Q: What does r²SCAN+rVV10 give for a single S adatom on bare NiSi(010), in the setting Pnma, whose b is the shortest axis (remark: probably depends on the cell's size; the thin slab distorts; the surface is metastable, as it has a lower form)?
A: The shortest interatomic distance to Si at the top of the lowest hopping barrier is 2.18 angstrom, the elevation above the unadsorbed surface's outermost atom at the activated state of the easiest hop is 1.44 angstrom, the q_Bader(TS), lowest-barrier hop is -0.98 e and the Hirshfeld spin moment (absolute value) of the diffusing adatom at the top of the lowest hopping barrier is 0.00 μB.